DFT results

| Formula | Space group | Case | Theory | Remark | Result |
|---|---|---|---|---|---|
| hydroxylated monoclinic ZrO2(-111), with 4.5 bridging OH per nm² | - | C atom (in C12H29N3Ta; bonded to 2 H, N and C; one of 4 alike) of the adsorbed product of the step O-H* + Ta(NtBu)(NEt2)3 → O-Ta(NtBu)(NEt2)2* + HNEt2, coverage 0.75 per nm² | r2SCAN on r2SCAN+rVV10 geometries | the product may have lower forms | Bader atomic charge q(C) in the electronic ground state 0.37 e; q$_{Bader}$(C) with the core hole (hole charge included) -0.76 e; extra electrons in the adsorbate's Bader volumes with the core hole relative to the ground state (overestimate of charge transfer) 0.15; highest minus lowest initial-state C 1s core-level shift (CLS) among like atoms 0.32 eV |
| ligand swap between SiH$_{2}$Cl$_{2}$ and Si(CH$_{3}$)$_{3}$(N(CH$_{3}$)$_{2}$) in the gas phase, forming SiHCl$_{2}$N(CH$_{3}$)$_{2}$ + SiH(CH$_{3}$)$_{3}$ | - | - | transition-state theory with Eckart tunneling on PBE0-D3(BJ)//ωB97X-D3(BJ) | not checked against measurements; part of the path wasn't followed, so the barrier may be higher | common logarithm of the high-pressure limiting rate coefficient in cm³ molecule⁻¹ s⁻¹ at 100 °C -28.5; common logarithm of the high-pressure limiting rate coefficient in cm³ molecule⁻¹ s⁻¹ at 200 °C -26.0; common logarithm of the high-pressure limiting rate coefficient in cm³ molecule⁻¹ s⁻¹ at 300 °C -24.3; common logarithm of the high-pressure limiting rate coefficient in cm³ molecule⁻¹ s⁻¹ at 400 °C -23.1 |
| HF$_{2}$⁻-induced splitting of Si(GeH$_{3}$)(OH)$_{2}$-GeH$_{3}$ (SiGe model cluster) at its Si–Ge bond under aqueous conditions | - | cluster-continuum, 1 added explicit waters, etchant at 1 M, addition–elimination via an adduct | ωB97M-V/C-PCM//B3LYP-D4 | this method missed its lab check; with so few waters the barrier may be far off; ωB97M-V's barriers for Ge and SiGe are far above those from measured etch rates | Gibbs free energy barrier at 25 °C (largest rise from the reactants or any preceding minimum) 43.6 kJ/mol; log₁₀(k$_{TST}$/s⁻¹) per bond (25 °C, [etchant] = 1 M) 5.2 |
| a shorted capacitor of polar (Pca21) Hf0.5Zr0.5O2 (001) between Si-ended CoSi2(001) electrodes | - | 8 cation planes thick, ordered alloy, fluorite-type CoSi2 strained to fit the film, abrupt single-domain model, polarization counted from cubic fluorite, with 1/2 O added for each outermost cation at its top interface, polarized toward the top interface | PBEsol with a finer k-mesh on r2SCAN+rVV10 geometries | not checked against measurements; the electrode is strained by up to 5.1%; includes any change in the interface's reconstruction | uncorrected reaction energy for adding oxygen to the stoichiometric interface from O$_{2}$ at 0 K -3.74 eV per O added |
| CHCHCCHCCH on the (100) surface of rhodium | - | - | RPBE//rev-vdW-DF2 | the same calculation in rev-vdW-DF2 missed its lab check | formation energy relative to CH$_{4}$(g) and H$_{2}$(g) 7.32 eV |
| GeS$_{2}$ glass | - | one Cl2 molecule, at one cell's bottleneck, in a ring of 9 Ge and 9 S atoms, centred 2.16 Å from the nearest atom of the undisturbed glass, closest contact Cl to S 3.08 Å | r2SCAN on r2SCAN+rVV10 geometries | not checked against measurements; a learned potential made the glass; for the intact gas, which may also react with the glass; one of the path's saddles is unconfirmed, so the barrier may be too low | permeation barrier (highest point on the lowest-barrier path through the glass, relative to the free gas) 0.65 eV; overall diffusion barrier along the optimal minimum-energy path (MEP) through the glass, referenced to the lowest-energy site 1.02 eV |
| 4H-SiC | P63mc | F on C's site next to a vacancy of Si, 4H polytype, charge -3, on the Si site with 4 C at 1.88 to 1.89 Å and the C site with 4 Si at 1.88 to 1.90 Å, atom: F with 1 Si at 1.62 Å, part of the defect | r²SCAN | - | ground-state q$_{Bader}$(F) -0.91 e |
| polar orthorhombic (Pca21) HfO$_{2}$ with Ba on 6.25% of the cation sites and compensating vacancies on 3.12% of the O sites | - | epitaxially strained to the (001) plane of the polar phase at 0% biaxial strain, in its own lowest-energy orientation, single Hf$_{30}$Ba$_{2}$O$_{62}$ SQS | LDA | not checked against measurements | film energy relative to the polar orthorhombic phase (Pca2_1) film 0.0 meV per formula unit |
| cubic Al1 As4 In3 | P-43m | lithium at the aluminum position, ordered compound, μ$_{i}$ set to the pure elements | HSE06 | not checked against measurements | E$_{form}$ (E$_{F}$ at midgap) 1.66 eV; stable charge state q at midgap E$_{F}$ -2 e; defect formation energy ΔH$_{D}$,q (q = -2, E$_{F}$ = E$_{V}$) 2.70 eV |
| B$_{2}$H$_{6}$ on fluorinated bixbyite Y$_{2}$O$_{3}$(111) (3.1 bridging F/nm²) | - | intact molecule, surface coverage 0.52 nm^-2 | HSE06-D3//r2SCAN+rVV10 | not checked against measurements; at best metastable, as a reacted form is lower in r2SCAN+rVV10 | adsorption energy E$_{ads}$ (negative = exothermic) -0.61 eV |
| bare a-Al$_{2}$O$_{3}$ surface | - | surface Al atom (bonded to 5 O, and to F of the adsorbate; 0.9 Å below the adsorbate-free surface's top heavy atom) beside intact adsorbed WF6, θ = 0.90 nm⁻² | r2SCAN ΔSCF on r2SCAN+rVV10 geometries | its lab check passed, but had no case like this; one small patch, and a learned potential made the glass; partly dissociated, with a bond stretched by over 18%; its calibration, in a metal, may not carry over; at best metastable, as a reacted form is lower | Al 2p3/2 binding energy (referenced to the vacuum level of the adsorbate-free surface, calibrated to one measured line) 80.35 eV |
| tetragonal niobium monoarsenide | I4$_{1}$md | freestanding 0.69 nm (100) film, 4 atomic planes, ordered array of 2.4 Cl adatoms per nm² on the upper surface | RPBE on rescaled r2SCAN geometries | not checked against measurements | E$_{ads}$ per Cl atom (vs. ½ Cl$_{2}$, negative = exothermic, ZPE excluded) -3.39 eV |
| β-gallium sesquioxide | - | pair made of lithium at the gallium position and silicon at the gallium position, charge 0, spin 1/2, on the Ga site with 4 O at a mean 1.84 Å and the Ga site with 4 O at a mean 1.84 Å, about C1 symmetry, nucleus: Li with 4 O at 1.86 to 1.99 Å, part of the defect, 1.99 Å from the atom with the most spin | HSE06 | - | ⁷Li A-tensor eigenvalue with the smallest absolute value 2.38 MHz; ⁷Li principal hyperfine coupling constant of intermediate magnitude -5.28 MHz; largest-magnitude principal value of the ⁷Li hyperfine tensor -6.11 MHz |
| LaF$_{3}$(0001) surface | - | reaction La(CF3COO)* + F* + CF3COOH(g) → La(CF3COO)2* + HF(g) at a top La atom (originally bonded to 9 F), A = 1.33 nm² per surface cell | rev-vdW-DF2//r2SCAN+rVV10 | not checked against measurements | reaction energy for uptake of the ligand -0.27 eV |
| orthorhombic dinickel silicide | Pnma | Re dissolved, element-rich limits at μ$_{i}$ = μ$_{i}$(pure element) or where a vacancy formation energy reaches zero, other compounds neglected | PBEsol on r2SCAN geometries | not checked against measurements; this route is in doubt | equilibrium E$_{a}$ for interstitial diffusion from the ground-state site, Ni-rich 5.03 eV; equilibrium E$_{a}$ for interstitial diffusion from the ground-state site, Si-rich 5.97 eV |
| α-cristobalite SiO2(101) with 4.9 single silanols per nm² | - | O atom (in C4H12NO3Si; bonded to H and O; donating an H bond to O) of the adsorbed product of the step O-SiH2(NEt2)* + O3 → O-SiH(NEt2)(OOOH)* (earlier: SiH2(NEt2)2 binds at O-H and loses NEt2 as HNEt2), coverage 0.61 per nm² | PBEsol ΔSCF on r2SCAN+rVV10 geometries | its lab check passed, but had no case like this; the product may have lower forms; less sure, as electrons probably drifted into a level that the hole pulls down | O 1s binding energy (referenced to the vacuum level of the adsorbate-free surface, calibrated to one measured line) 539.76 eV; XPS chemical shift of O 1s from the substrate component 1.82 eV |